DFT results

SrMnSb2 (space group P4/nmm, tetragonal), +1.5% biaxial strain in the (001) plane / DFT (PBEsol) / net moment 0.00 μB per atom